Simulation summary

Q: What does DFT-r2SCAN give for Nb6MoPt (Pm-3)?
A: The average volume per atom is 17.5 Å3/atom.